Calculated properties

With optB88-vdW//rev-vdW-DF2, we obtain for *CH3CHCHC → *CH2CHCHC + *H on the Co/Si-terminated CoSi(100) facet (remark: not checked against measurements) a Δ_rE for separately adsorbed species of 0.39 eV.

With rev-vdW-DF2, we obtain for the reaction RhCl(CO)* → RhCl* + CO* on Rh(111) precovered with 7.9 O per nm² (1.01 nm² cell) (remark: this method puts whole depositions too far uphill; the layer rearranges into a higher form than its reference, and a lower one may exist; the search may have missed a lower arrangement of the layer) a Δ_rE for separately adsorbed species of 0.26 eV.

With RPBE//r²SCAN+rVV10, we obtain for the reaction Br* + H* → HBr(g) (recombinative desorption) at an atom of a step's edge and the lower terrace's nearest (C-Br and Si-H) on otherwise hydrogen-terminated 4H-SiC(0001) surface with steps one bilayer high (2.62 nm² cell) (remark: not checked against measurements; a state with two lone dangling bonds may have a lower, spin-polarized form) a reaction energy with products at infinite separation of 1.91 eV.

Calculations on the Langmuir–Hinshelwood step Ni(CH2CHCH2)* + H* → Ni* + CH3CHCH2* on the Al/Ni-terminated (110) face of NiAl with r²SCAN+rVV10//rev-vdW-DF2 (remark: this method puts whole depositions too far uphill) yield a Δ_rE for separately adsorbed species of 0.91 eV.

With r²SCAN+rVV10, we obtain for the reaction [C3H4F3S]* + MoCl5 → Cl* + [C3H4F3S]MoCl4 at a full inhibitor layer of CF3C2H4SH (bound by CF3C2H4SH + NH2* → C3H4SF3* + NH3; 3.4 per nm²) on a-Si3N4 with an areal density of 4.3 per nm² for NH2 and 4.3 per nm² for NH (1.16 nm² cell) (remark: not checked against measurements; its edge-sharing tetrahedra may be unusually reactive; one patch of a glass that a learned potential made; the separated products may be too high; the slab has a lower form) a ΔE, separated reactants → separated products of -0.39 eV.

With optB88-vdW//r²SCAN+rVV10, we obtain for the reaction [C2H3O2]* + Mo(NtBu)2(NMe2)2 → NMe2* + [C2H3O2]Mo(NtBu)2(NMe2) (Mo(NtBu)2(NMe2)2 = bis(tert-butylimido)bis(dimethylamido)molybdenum) at a full inhibitor layer of acetic acid (bound by AcOH + OH* → C2H3O2* + H2O; 3.4 per nm²), less one molecule per cell, on amorphous SiO2 surface with an OH density of 4.1 nm⁻² (1.45 nm² cell) (remark: not checked against measurements; one patch of a glass that a learned potential made; the slab has a lower form) an adsorbed-product state energy with respect to the isolated reactants of -1.34 eV.

Calculations on the reaction CCH2CH2CCCH2CHC* + O* → CCH2CH2CCCHCHC* + OH* on the Ru(0001) surface with RPBE//rev-vdW-DF2 (remark: not checked against measurements) yield a Δ_rE for separately adsorbed species of 0.65 eV.

Calculations on the reaction SiClI2* → SiClI* + I* on Si-terminated ZrSi2(021) (axes c < a < b) with rev-vdW-DF2 (remark: not checked against measurements) yield a Δ_rE for separately adsorbed species of -0.95 eV.